[PET-OMat-S (machine-learned potential)] PtCoCu2Al6 (P3m1): formation energy from the elements = -0.50 eV atom⁻¹
[DFT-r2SCAN] MoIrCo (P21/m) (remark: doubtful: it includes the strain energy of another functional's geometry): formation energy from the elements = -0.07 eV atom⁻¹
[MACE-MPA-0 (machine-learned potential)] In3Al3P5Sb (P3m1), -3% biaxial strain in the (10-10) plane: strain energy = 17.54 meV per atom, average in-plane stress (σxx + σyy)/2 (tensile > 0) = -3.836 GPa
[rev-vdW-DF2] InBNP (C2/m): lowest zone-center optical phonon frequency (negative if imaginary) = 57.31 cm^-1
[rVV10] C3H3BrN2S3 (P21/m): lowest zone-center optical phonon frequency (negative if imaginary) = 10.77 cm^-1
[PBEsol+SOC] Co4AgIr (P4/mmm): computed energy band gap = 0.00 eV
[mBEEF] InAs (P-6m2): formation energy from the elements = 0.33 eV atom⁻¹ [experiment: InAs (cubic, F-43m): formation enthalpy = -58 kJ/mol, or -0.301 eV/atom]
[DFT-r2SCAN] V8Pt (I4/mmm): C33 = 298.1 GPa, C44 = 57.16 GPa, ν (Hill average) = 0.354, longitudinal sound velocity vl (polycrystalline) = 6.039 km s⁻¹, transverse wave speed cT in a polycrystalline solid = 2.870 km s⁻¹, θD^el = 404.8 K